compound; system; functional; remark; vertical trap level above E_V of In0.5Ga0.5As, charge state +1 → 0 [eV]; Franck-Condon relaxation energy in charge state 0 after the vertical transition from +1 [eV]; vertical trap level above E_V of In0.5Ga0.5As, charge state 0 → +1 [eV]; Franck-Condon relaxation energy in charge state +1 after the vertical transition from 0 [eV]; configuration coordinate displacement ΔQ for the +1/0 transition [amu^½ Å]
As vacancy near the pseudomorphic In0.5Al0.5As/In0.5Ga0.5As(001) interface; distance into In0.5Ga0.5As from interface 1: 6.6 Å, first coordination shell of 2 Ga and 2 In; HSE; "one site in one model; one charge is only metastable; this method missed its lab check"; 1.21; 0.43; 0.37; 0.41; 6.1